{"formula": "As1 Bi1 Pd5", "sg": "P4/mmm, tetragonal", "case": "neutral Bi-on-Pd antisite (BiPd) (11-fold site), pure-element reservoirs, 28-atom supercell", "xc": "optB88-vdW", "remark": "doubtful: it includes the strain energy of another functional's geometry", "defect formation enthalpy ΔHf [eV]": 2.79}
{"formula": "Sc3Zn2Ga", "sg": "P-3m1", "case": "neutral Zn vacancy, 36-atom cell, from the pure elements", "xc": "r²SCAN+SOC", "remark": "doubtful: it includes the strain energy of another functional's geometry", "defect formation enthalpy ΔHf [eV]": 1.61}
{"formula": "Hf1 Ni6 Si4", "sg": "P-6m2, hexagonal", "case": "neutral vacancy on the Ni sublattice (VNi) (11-fold site), pure-element reservoirs, 33-atom supercell", "xc": "DFT (PBEsol)", "defect formation enthalpy ΔHf [eV]": 1.83}
{"formula": "ordered ZnS0.25Te0.75", "sg": "P1, triclinic", "case": "neutral vacancy on the Te sublattice (VTe) (site 2 of 3), pure-element reservoirs, 32-atom supercell", "xc": "r²SCAN+D3(BJ)", "defect formation enthalpy ΔHf [eV]": 3.47}
{"formula": "S3 Ti2", "sg": "P-31c, trigonal", "case": "neutral S interstitial (S_i), Ti-rich limit, 40-atom supercell", "xc": "PET-OMat-S (machine-learned potential)", "defect formation enthalpy ΔHf [eV]": 4.40}
{"formula": "monazite-type LaAsO4", "sg": "P21/c", "case": "neutral O vacancy (site 4 of 4), 24-atom cell, from the pure elements", "xc": "HSE06 hybrid DFT", "defect formation enthalpy ΔHf [eV]": 2.47}
{"formula": "Ca1 Co4 La1 P4", "sg": "P4/mmm, tetragonal", "case": "neutral B interstitial (B_i), pure-element reservoirs, 40-atom supercell", "xc": "DFT (PBEsol)", "defect formation enthalpy ΔHf [eV]": 0.99}
{"formula": "ScZr4N", "sg": "P-1", "case": "neutral N vacancy, 36-atom cell, from the pure elements", "xc": "HSE06 hybrid DFT", "remark": "doubtful: it includes the strain energy of another functional's geometry", "defect formation enthalpy ΔHf [eV]": 3.92}
{"formula": "N6 V1 W5", "sg": "P-6m2, hexagonal", "case": "neutral vacancy on the W sublattice (v_W) (site 3 of 3), pure-element reservoirs, 48-atom supercell", "xc": "HSE06 hybrid DFT", "remark": "doubtful: it includes the strain energy of another functional's geometry", "defect formation enthalpy ΔHf [eV]": -1.55}
{"formula": "ordered Ga0.5Al0.5As0.5Sb0.5", "sg": "P-4m2, tetragonal", "case": "neutral As-on-Ga antisite (AsGa), pure-element reservoirs, 32-atom supercell", "xc": "r²SCAN+D3(BJ)-ATM", "defect formation enthalpy ΔHf [eV]": 1.88}
{"formula": "ordered Hf0.25Zr0.75S1.5Se0.5", "sg": "P1, triclinic", "case": "neutral Li interstitial (Li_i), pure-element reservoirs, 24-atom supercell", "xc": "r²SCAN+D3(BJ)", "defect formation enthalpy ΔHf [eV]": -1.91}
{"formula": "B1 Ga1 P2", "sg": "P3m1, trigonal", "case": "neutral vacancy on the Ga sublattice (VGa) (site 2 of 2), pure-element reservoirs, 32-atom supercell", "xc": "HSE06 hybrid DFT", "remark": "doubtful: it includes the strain energy of another functional's geometry", "defect formation enthalpy ΔHf [eV]": 2.53}
{"formula": "CoPd6Zn", "sg": "P4/mmm", "case": "neutral O interstitial, 32-atom cell, from the pure elements", "xc": "r²SCAN+rVV10", "remark": "doubtful: it includes the strain energy of another functional's geometry", "defect formation enthalpy ΔHf [eV]": 0.30}
{"formula": "Be1 Cr1 S7 Y3", "sg": "P63, hexagonal", "case": "neutral vacancy on the S sublattice (VS) (site 3 of 3), pure-element reservoirs, 24-atom supercell", "xc": "r2SCAN meta-GGA", "remark": "not the ground state", "defect formation enthalpy ΔHf [eV]": 3.13}
{"formula": "Ba1 O4 Si1 Sr1", "sg": "P21/m, monoclinic", "case": "neutral Sr interstitial (Sr_i), pure-element reservoirs, 56-atom supercell", "xc": "MACE-MPA-0+D3(BJ) (machine-learned potential)", "defect formation enthalpy ΔHf [eV]": 0.08}
{"formula": "C4 N4 Nb5 Zr3", "sg": "P1, triclinic", "case": "neutral vacancy on the Zr sublattice (VZr) (next to 4 C and 2 N), pure-element reservoirs, 32-atom supercell", "xc": "HSE06 hybrid DFT", "remark": "doubtful: it includes the strain energy of another functional's geometry", "defect formation enthalpy ΔHf [eV]": 5.76}
{"formula": "C2 O6 Rb1 Tl1", "sg": "R-3, rhombohedral", "case": "neutral H interstitial (H_i), pure-element reservoirs, 30-atom supercell", "xc": "r²SCAN+D4", "defect formation enthalpy ΔHf [eV]": 0.11}
{"formula": "ordered RuCl2.5I0.5", "sg": "Amm2, orthorhombic", "case": "neutral Xe interstitial (Xe_i), pure-element reservoirs, 32-atom supercell", "xc": "rVV10", "defect formation enthalpy ΔHf [eV]": 2.75}
{"formula": "C5 Si1 Ta4 Zr2", "sg": "Pm, monoclinic", "case": "neutral vacancy on the Ta sublattice (VTa) (6-fold site), pure-element reservoirs, 24-atom supercell", "xc": "r2SCAN meta-GGA", "defect formation enthalpy ΔHf [eV]": 4.82}
{"formula": "MgRuCoGe", "sg": "F-43m", "case": "neutral Ge-on-Ru antisite, 32-atom cell, from the pure elements", "xc": "r2SCAN meta-GGA", "defect formation enthalpy ΔHf [eV]": 1.70}
{"formula": "Cd3 Te7 Zn4", "sg": "P1, triclinic", "case": "neutral vacancy on the Cd sublattice (VCd) (site 3 of 3), pure-element reservoirs, 42-atom supercell", "xc": "DFT (PBEsol)", "defect formation enthalpy ΔHf [eV]": 2.31}
{"formula": "Cu1 Ga2 Mg6", "sg": "P-62m, hexagonal", "case": "neutral vacancy on the Ga sublattice (VGa), pure-element reservoirs, 27-atom supercell", "xc": "HSE06 hybrid DFT", "remark": "doubtful: it includes the strain energy of another functional's geometry", "defect formation enthalpy ΔHf [eV]": 0.83}
{"formula": "Al8 Cu2 Ni3 Rh3", "sg": "P4/mmm, tetragonal", "case": "neutral Cu-on-Rh antisite (CuRh) (site 1 of 3), pure-element reservoirs, 32-atom supercell", "xc": "vdW-DF2", "remark": "doubtful: it includes the strain energy of another functional's geometry", "defect formation enthalpy ΔHf [eV]": 1.33}
{"formula": "As3 Ga6 In1 Sb4", "sg": "Imm2, orthorhombic", "case": "neutral vacancy on the Sb sublattice (VSb) (site 1 of 4), pure-element reservoirs, 28-atom supercell", "xc": "r²SCAN+SOC", "remark": "doubtful: it includes the strain energy of another functional's geometry", "defect formation enthalpy ΔHf [eV]": 2.24}